DFT results

Task: estimate the PET-OMat-S (machine-learned potential) result for ordered NaTa0.5Nb0.5S3 (R3).
Answer: bulk modulus 35 GPa

Task: estimate the PET-OMat-S+D3(BJ) (machine-learned potential) result for ordered GaTe0.125S0.125Se0.75 (Cm).
Answer: bulk modulus 30 GPa

Q: What does DFT (PBEsol) give for BaO6SbTa (P312)?
A: The bulk modulus is 92 GPa.

Q: What does DFT-LDA give for rock salt AgBr (Fm-3m)?
A: The bulk modulus is 59 GPa.
Experiment gives it a bulk modulus of 40.5 GPa.

Task: estimate the optB88-vdW result for Au (Fm-3m).
Answer: bulk modulus 145 GPa
Experiment gives it a bulk modulus of 173.2 GPa (300 K).

Task: estimate the Stillinger-Weber (force field) result for Hg7Se2Te5 (Cm).
Answer: bulk modulus 45 GPa

Q: What does PET-OMAD-S (machine-learned potential) give for CSi2Sn (Cm)?
A: The bulk modulus is 94 GPa.

Task: estimate the bond-order (force field) result for ordered Cd0.2Zn0.8Te (R3m).
Answer: bulk modulus 50 GPa

Q: What does PET-MAD-S 1.6 (machine-learned potential) give for C3Hf2Ti (P-3m1)?
A: The bulk modulus is 222 GPa.

Q: What does DFT (PBEsol) give for GeSeSn2Te2 (P3m1)?
A: The bulk modulus is 44 GPa.

Task: estimate the DFT (PBEsol) result for RbBiO3 (Pm-3m).
Answer: bulk modulus 90 GPa

Task: estimate the MACE-MPA-0 (machine-learned potential) result for SnGe2SeTe2 (P3m1).
Answer: bulk modulus 30 GPa

Task: estimate the SevenNet-0 (machine-learned potential) result for HfNi3Sn3Ti2 (Imm2).
Answer: bulk modulus 132 GPa

Task: estimate the SevenNet-l3i5 (machine-learned potential) result for Al5P4As (R3m).
Answer: bulk modulus 83 GPa

Task: estimate the PET-OMAD-S+D3(BJ) (machine-learned potential) result for ordered MgSn0.25Si0.75N2 (P3m1).
Answer: bulk modulus 153 GPa

Task: estimate the PET-MAD-S 1.6 (machine-learned potential) result for AsBaPRh2 (I4mm).
Answer: bulk modulus 75 GPa

Task: estimate the PET-OMat-S+D3(BJ) (machine-learned potential) result for Al3AsBi3In3P2 (Cm).
Answer: bulk modulus 50 GPa

Q: What does GFN1-xTB (tight binding) give for Si4C3Sn (P3m1)?
A: The bulk modulus is 137 GPa.

Q: What does DFT (PBEsol) give for Nb3V (Pmma)?
A: The bulk modulus is 183 GPa.

Task: estimate the MACE-MPA-0+D3(BJ) (machine-learned potential) result for ordered Mg0.5Zn0.5Al2O4 (F-43m).
Answer: bulk modulus 204 GPa

Q: What does MACE-MPA-0 (machine-learned potential) give for Ta12Ga3Ge (Fm-3)?
A: The bulk modulus is 122 GPa.

Task: estimate the rigid-ion Morse (force field) result for ordered Zr0.75Ti0.25O2 (C222).
Answer: bulk modulus 195 GPa

Task: estimate the DFT (PBE) result for CdCu2Sn (P-6m2).
Answer: bulk modulus 73 GPa

Q: What does PET-OMAD-S+D3(BJ) (machine-learned potential) give for ordered In0.5Al0.25Ga0.25P0.5As0.5 (Fmm2)?
A: The bulk modulus is 71 GPa.